Computed values

When the reaction MoO2(acac)2 → C10H13MoO6* + H* (by C-H scission; MoO2(acac)2 = bis(acetylacetonato)dioxomolybdenum) on bare (110) face of tungsten (cell footprint 1.48 nm²) is calculated with r²SCAN+rVV10 (remark: other bonds change too), the Bader charge of the reacting C atom at the transition state is -0.15 e and the Bader charge of the reacting H atom at the transition state is -0.12 e.
When the reaction Ru(dmbd)(CO)3 → Ru(dmbd)(CO)2* + CO* (Ru(dmbd)(CO)3 = tricarbonyl(2,3-dimethylbutadiene)ruthenium) on Ru(0001) + (2×2)-O_hcp at θ = 1/4 (cell footprint 1.01 nm²) is calculated with r²SCAN+rVV10, the Bader charge of the reacting C atom at the transition state is 0.76 e.